With r2SCAN meta-GGA, we obtain for PNO (Cc, No. 9) ((001) in-plane biaxial strain of +3%) a longest N–X distance (X = first-shell neighbor) of 1.555 Å and an εzz (z normal to the (001) plane) of -1.758 %.